{"formula": "Al6As2PSb3", "sg": "Pmm2", "xc": "HSE06", "remark": "doubtful: it includes the strain energy of another functional's geometry", "energy of mixing from Al2AsSb and Al2PSb in the Pmm2 structure [meV/atom]": 0.479}
{"formula": "Al6AsP2Sb3", "sg": "Pmm2, No. 25", "xc": "PBE", "energy of mixing from Al2AsSb and Al2PSb in the Pmm2 structure [meV/atom]": 1.493}